At the r2SCAN + spin-orbit coupling level, bismuth oxyselenide (Bi2O2Se) (C2/c, monoclinic) (remark: The undoped crystal's own electrons and holes change the coefficient by 10 μV/K or more up to 10¹⁸ per cm³ at 900 K, and the second set's often at heavier doping and lower temperature too. Those values hang on the gap, and on giving electrons and holes the same relaxation time. r2SCAN usually makes a gap too narrow. HSE06 gives these bands a gap of 1.41 eV) shows an intrinsic thermopower at 600 K of -566 uV/K and an intrinsic thermopower at 900 K of -398 uV/K.